Calculated properties

TiPdIn [P6$_3$/mmc, #194] / r2SCAN / fractional change in magnetic moment per fractional change in volume 3.80 / bulk modulus B 127 GPa
Sr$_2$Zn$_3$ [Cmcm, #63] / r2SCAN / avg. Bader charge (Sr) 1.29 e / avg. Bader charge (Zn) -0.86 e